Simulation summary

r2SCAN+rVV10 predicts that Ga2Se5 (space group C2/m) has a shear modulus of 16 GPa and a Young's modulus of 39 GPa.
r2SCAN predicts that the rhombohedral Fe₂Co₂Ge(11-20) surface (space group R-3m) has a surface energy of 2.00 J/m2.
r2SCAN predicts that rhombohedral Hf₅Al₂C₃ (space group R-3m) has a volume of 15.8 Å³/atom.
r2SCAN predicts that MnGa2O4 (space group Fd-3m) has a net moment of 0.00 μB/atom.
r2SCAN gives olivine-type Lu₂ZnS₄ a lattice thermal conductivity along a at 300 K by the Boltzmann equation in r2SCAN of 3.85 W/(m K), a lattice thermal conductivity along b at 300 K by the Boltzmann equation in r2SCAN of 5.19 W/(m K), a lattice thermal conductivity along c at 300 K by the Boltzmann equation in r2SCAN of 5.16 W/(m K), a free path beyond which half of the heat is carried at 300 K by the Boltzmann equation in r2SCAN of 134.7 nm, a mean lattice thermal conductivity with one isotope of each element at 300 K by the Boltzmann equation in r2SCAN of 4.76 W/(m K) and a share of the heat-carrying phonons' scattering that is by four-phonon collisions at 300 K by the Boltzmann equation in r2SCAN of 7.1 %.
r2SCAN predicts that tetragonal VFeCo₄Ga₂ (space group P4/mmm) has a bulk modulus of 194 GPa.
HSEsol gives rhombohedral Ge₂Te₃ (space group R-3c) an energy of formation of 0.04 eV/atom.
HSE06 with spin-orbit coupling where it matters, at 300 K gives chalcopyrite CuAlTe₂ a density-of-states mass of the holes in HSE06 of 0.54 mₑ.